First-principles data

Calculations on gold (R-3m, rhombohedral) with WC (remark: doubtful: it includes the strain energy of another functional's geometry) yield a total energy with respect to the face-centered cubic phase of 0.35 meV atom⁻¹. With EAM (force field), we obtain for 9R copper a total energy with respect to the face-centered cubic phase of 5.23 meV atom⁻¹.